Calculated properties

(001) CaYBiSe$_4$ surface [Pnma] by r2SCAN meta-GGA => IP 5.80 eV
(10$\bar{1}$) Sr$_3$Ga$_3$N$_5$ surface [P$\bar{1}$] by r2SCAN meta-GGA => IP 2.86 eV